α-LiBO$_{2}$, (001) in-plane biaxial strain of -1.5% by GGA-PBEsol -> mean electron mass 0.63 electron masses
MgCdZn$_{2}$O$_{4}$ (P1, triclinic) by DFT-LDA -> mean electron mass 0.17 electron masses
SrPbTi2O6 (Pmm2), +3.6% uniaxial strain along [010] by GGA-PBE (remark: doubtful) -> mean electron mass 0.77 electron masses
2H-ScCuO2 (P63/mmc), at 3 GPa by LAK -> mean electron mass 1.05 electron masses
Cd$_{4}$SeTe$_{3}$ (P3m1, trigonal), (0001) in-plane biaxial strain of +1% by PW91 -> mean electron mass 0.05 electron masses
BiYO$_{3}$ (Pmm2, orthorhombic) by PBE+D3(BJ) (remark: doubtful) -> mean electron mass 0.98 electron masses
Zn5S4Se (R3m) by GGA-PBE -> mean electron mass 0.15 electron masses
monoclinic MoTiBi2O8 (C2) by RPBE (remark: doubtful) -> mean electron mass 1.56 electron masses
Pb2TiSnO6 (P4/mmm) by r²SCAN (remark: doubtful) -> mean electron mass 0.78 electron masses
Ge3Si11 (Imm2), -1.5% uniaxial strain along [100] by GFN1-xTB (tight binding) (remark: doubtful: the gap is so narrow that the bands may be inverted) -> mean electron mass 0.49 electron masses
Mo4S4SeTe3 (Pm), +0.5% biaxial strain in the (001) plane by PBE+D3(BJ) -> mean electron mass 0.68 electron masses
InNbO4 (C2/m) by DFT-LDA (remark: doubtful) -> mean electron mass 3.16 electron masses
Ga$_{2}$AlN$_{3}$ (P6$_{3}$mc, hexagonal), (10$\bar{1}$0) in-plane biaxial strain of -3% by mBJ -> mean electron mass 0.29 electron masses
Mg2SnSiN4 (I-4) by GGA-PBE -> mean electron mass 0.25 electron masses
GeSi2 (C2/m) by GGA-PBEsol (remark: doubtful) -> mean electron mass 0.28 electron masses
tetragonal perovskite PbTiO$_{3}$, (110) in-plane biaxial strain of -1.2% by vdW-DF-cx (remark: doubtful) -> mean electron mass 0.97 electron masses
YSc$_{2}$In$_{2}$N$_{5}$ (Cmcm, orthorhombic) by r²SCAN -> mean electron mass 0.41 electron masses
PI$_{3}$ (R$\bar{3}$, rhombohedral), under 2 GPa by r2SCAN+D3(BJ) -> mean electron mass 0.51 electron masses
GeBi$_{4}$Te$_{7}$ (P$\bar{3}$m1, trigonal), under 3 GPa by DFT-LDA -> mean electron mass 0.10 electron masses [experimental value: GeBi4Te7 (P-3m1): electron mass 0.27 m_e (298 K, conductivity mass, strongly degenerate n-type, plasma-edge reflectivity)]
HgInGaS4 (Aem2) by GGA-PBEsol -> mean electron mass 0.15 electron masses
Al$_{5}$InGa$_{2}$Sb$_{2}$As$_{6}$ (Pm, monoclinic), -2% axial strain in the [010] direction by GGA-PBEsol -> mean electron mass 0.07 electron masses
ilmenite-type MnGeO$_{3}$, under 10 GPa by LAK -> mean electron mass 0.35 electron masses
Zr$_{3}$GeO$_{8}$ (Amm2, orthorhombic) by SCAN -> mean electron mass 0.76 electron masses
In$_{3}$Al$_{2}$GaSe$_{6}$, 2D slab by GGA-PBEsol -> mean electron mass 0.19 electron masses